In experiments on Ag0.5Au0.5 (alloy, Fm-3m), the formation enthalpy is -0.95 kcal/mol (solid solution). At the PBEsol level, AuAg [P-6m2] shows a formation energy of 0.0 eV/atom.
At the PBEsol level, Nb2Si (niobium silicide) [No. 189] shows a formation energy of -0.6 eV/atom.
At the r²SCAN level, intermetallic Zr2Ni2Sn [No. 65] shows a formation energy of -0.6 eV/atom.
At the LAK level, RbMgBiBr6 (rubidium magnesium bismuth bromide) [No. 149] shows a formation energy of -1.5 eV/atom.
At the r²SCAN+SOC level, CsRbGeF4Br2 [No. 119] shows a formation energy of -2.4 eV/atom.
At the r²SCAN level, Ta3WCN3 [No. 6] shows a formation energy of -1.0 eV/atom.
At the LDA level, ordered Hf0.25Zr0.75Cl2 [No. 160] (remark: doubtful: it includes the strain energy of another functional's geometry) shows a formation energy of -2.0 eV/atom.
At the PET-OMat-S (machine-learned potential) level, Ba3Ti2S7 (barium titanium sulfide) [No. 139] shows a formation energy of -1.7 eV/atom.
At the AM05 level, TaNb2Si2 (tantalum niobium silicide) [No. 127] shows a formation energy of -0.7 eV/atom.
According to RPA@r²SCAN, intermetallic BaSrSn [No. 216] has a formation energy of -0.7 eV/atom.
According to SCAN, CuHg2AlS4 [I-42m] (remark: doubtful: it includes the strain energy of another functional's geometry) has a formation energy of -0.6 eV/atom.
According to PET-OMat-S (machine-learned potential), intermetallic V3Cr [No. 123] has a formation energy of 0.0 eV/atom.
According to LDA, Al4NPSb2 [Pm] (remark: doubtful: it includes the strain energy of another functional's geometry) has a formation energy of -0.4 eV/atom.
At the r²SCAN+SOC level, CsSnF3 (cesium tin fluoride) [No. 161] shows a formation energy of -2.7 eV/atom.
According to rev-vdW-DF2, BaFeSO [No. 11] (remark: doubtful: it includes the strain energy of another functional's geometry) has a formation energy of -1.7 eV/atom.
At the r²SCAN level, YPdCdGe2 (yttrium palladium cadmium germanide) [No. 119] shows a formation energy of -0.6 eV/atom.
According to LDA, inverse Heusler Mn2CoSi [No. 216] (remark: doubtful: it includes the strain energy of another functional's geometry) has a formation energy of -0.3 eV/atom.
According to MACE-MPA-0 (machine-learned potential), ScPt2In [I-4m2] has a formation energy of -0.9 eV/atom.
According to HSE06+D3(BJ), PoTeCl2 [No. 12] has a formation energy of -0.5 eV/atom.
According to PET-MAD-S 1.6+D3(BJ) (machine-learned potential), In4N3P [No. 6] has a formation energy of -0.1 eV/atom.
At the RPA@r²SCAN level, intermetallic TaV2Ga [No. 123] shows a formation energy of -0.2 eV/atom.
At the vdW-DF3-opt2 level, Pb4SnTe5 (lead tin telluride) [No. 12] (remark: doubtful: it includes the strain energy of another functional's geometry) shows a formation energy of -0.4 eV/atom.
At the PBEsol level, BPO4 [No. 216] shows a formation energy of -2.3 eV/atom.
At the PBEsol+D3(BJ) level, Tl4H4Te3Se [No. 1] (remark: doubtful: it includes the strain energy of another functional's geometry) shows a formation energy of 0.1 eV/atom.
According to r²SCAN, ordered HgS0.25Se0.75 [No. 115] has a formation energy of -0.2 eV/atom.
According to PBEsol, intermetallic BaPd2Au [No. 166] has a formation energy of -0.5 eV/atom.
At the r²SCAN-L level, AgAu5TaNbS8 [No. 115] shows a formation energy of -0.4 eV/atom.
At the BEEF-vdW level, Cu5InSb [P4/mmm] shows a formation energy of 0.1 eV/atom.
According to PBEsol, YRu2GaSi (yttrium ruthenium gallium silicide) [No. 107] has a formation energy of -0.7 eV/atom.
According to r²SCAN+D3(BJ), Sc3AgGa5 [P-62m] has a formation energy of -0.6 eV/atom.
According to HSE06, BeHgZnTe3 (beryllium mercury zinc telluride) [No. 44] has a formation energy of -0.4 eV/atom.
At the HSE06 level, intermetallic Sc2AgCu [No. 63] shows a formation energy of -0.3 eV/atom.